Simulation summary

* CsTlCrO3 in Cmcm: PBE+U volume 20.6 Å³/atom
* ZnCdO2 in No. 160, -1% biaxial strain in the (0001) plane: PBEsol0 calculated smallest direct gap 1.915 eV
* MoSi2C3 in No. 156, +1.5% biaxial strain in the (0001) plane: DFT-PBEsol density of states within about 0.4 eV of the Fermi level 0.344 states/eV per atom, energy relative to the unstrained cell 7.267 meV/atom, mean in-plane stress, positive in tension 6.943 GPa
* β-lithium metagallate: DFT-PBE longest distance from Li to its first shell of neighbours 2.007 Å
* Nb2GaScO8 in No. 21: DFT-r2SCAN volume 12.8 Å³/atom
* Sn2SSe in P4/mmm, -0.8% uniaxial strain along [100]: DFT-r2SCAN volume 25.8 Å³/atom
* Cs2KAlI6 in Fm-3m: DFT-r2SCAN calculated smallest direct gap 2.276 eV
* In2SbAsSe3Te3, two-dimensional crystal: DFT-PBEsol ionization energy 5.42 eV